Compound	System	Method	Remark	Quadrupole coupling C_Q of ⁷¹Ga [MHz]	Field-gradient asymmetry η
non-crystalline InGaZnO4 formed by cooling at 270 kelvin per picosecond	Ga atom (bonded to 5 O at 1.90 to 2.10 Å), quenched sample no. 6, free of defects	r2SCAN	such values missed their lab check; a learned potential made the glass	-15.4	0.62